formula & symmetry & case & method & remark & result & experimental value \\
\hline
GeZn$_2$PSb & No. 99 & - & LDA & - & mean density of states in a window of roughly ±0.2 eV centred on E$_F$ 0.316 states/eV per atom & - \\
Zn$_2$PCl & No. 156 & +1.5% isotropic strain within the (0001) plane & PBE+D3(BJ) & - & a-axis length 4.010 Å; c 6.455 Å; mass per unit volume 3.643 g/cm3; average nearest-neighbor distance 2.349 Å; shortest P–X distance (X in the first shell) 2.252 Å; distance from phosphorus to the furthest atom in its first coordination sphere 2.322 Å & - \\
Ru$_{11}$Ni & No. 25 & - & SevenNet-l3i5 (machine-learned potential) & - & arithmetic mean of the Voigt and Reuss shear moduli 83.65 GPa; Hill Young's modulus E$_H$ 229.3 GPa; ν$_H$ 0.371; aggregate compressional wave velocity V$_P$ 5.891 km/s; shear sound speed (polycrystalline) 2.669 km/s; θ$_D$^el 373.6 K & - \\
MgZn3O4 & Cm & - & CHGNet 0.3.0 (machine-learned potential) & - & mean atomic volume 12.4 Å³ per atom & - \\
β-PtO$_2$ & No. 58 & +2.4% isotropic strain within the (001) plane & GGA-PBE & - & min. optical phonon freq. at Γ (imag. as negative) 163.7 1/cm & - \\
cubic Cs3AlF6 & Fm-3m & - & GGA-PBEsol & - & total (electronic + ionic) dielectric constant 12.2 & - \\
Sr$_2$HfTiO$_6$ & No. 123 & +4.5% isotropic strain within the (110) plane & GGA-PBEsol & - & strain perpendicular to the (110) plane -1.949 % & - \\
YSc$_2$In$_2$N$_5$ & No. 160 & - & r²SCAN & doubtful: it includes the strain energy of another functional's geometry & formation energy per atom -1.23 eV per atom & - \\
GaAl$_2$N$_3$ & No. 156 & +1.5% isotropic strain within the (10-10) plane & GGA-PBE & - & E$_{strain}$ 5.921 meV per atom; average in-plane normal stress (+ tensile, − compressive) 5.619 GPa & - \\
NiSb$_2$Te$_4$ & - & isolated sheet, biaxial strain ε$_∥$ = +2% & GGA-PBE & - & mean density of states in a window of roughly ±0.2 eV centred on E$_F$ 0.916 states/eV per atom; E$_{strain}$ 5.805 meV per atom; mean in-plane 2D stress (positive = tensile) 1.874 N/m & - \\
beta-NiGa & - & - & GGA-PBEsol & - & a-axis length 2.873 Å; mass per unit volume 8.991 g/cm3; average nearest-neighbor distance 2.488 Å; shortest Ni–X distance (X in the first shell) 2.488 Å; distance from nickel to the furthest atom in its first coordination sphere 2.488 Å & a = 2.88 Å (CsCl type) \\
Mg$_4$InSb & No. 166 & - & PBE+D3(BJ) & doubtful & mean density of states in a window of roughly ±0.2 eV centred on E$_F$ 0.229 states/eV per atom & - \\